r2SCAN predicts that the La2Cu2Ga(061) surface in Cmmm, orthorhombic (remark: perhaps lowered by a distortion) has a surface formation energy of 0.94 J/m². r2SCAN gives the CaZn2Ga(102) surface in Pnma, orthorhombic a surface formation energy of 1.00 J/m². r²SCAN+U predicts that the CaMgFe2Ti2(PO4)6(10-14) surface in R3, rhombohedral has a surface formation energy of 0.68 J/m². PBEsol gives the Hf3Si2(100) surface in P4/mbm, tetragonal a surface formation energy of 2.42 J/m². r2SCAN predicts that the SnIrSe(001) surface in P21/c, monoclinic has a surface formation energy of 1.05 J/m². r2SCAN predicts that the (101) surface of Ba2CuHgO4 in P4/mmm has a surface formation energy of 0.67 J/m². r2SCAN gives the ScPt7(110) surface in Fm-3m, cubic a surface formation energy of 1.92 J/m². r2SCAN predicts that the Nb48Si15P(100) surface in P1, triclinic has a surface formation energy of 2.55 J/m².